Simulation summary

r2SCAN predicts that Fe3MnTa4 (space group P4/mmm, #123) has a calculated bandgap energy of 0.00 eV.